Computed values

| compound | symmetry | system | functional | lowest direct QP gap from one-shot GW starting from r2SCAN [eV] | E_g,dir − E_g (G0W0 on r2SCAN) [eV] |
|---|---|---|---|---|---|
| Al2Si8C9O | P21 | start: r²SCAN | G₀W₀@r2SCAN | 3.72 | 0.09 |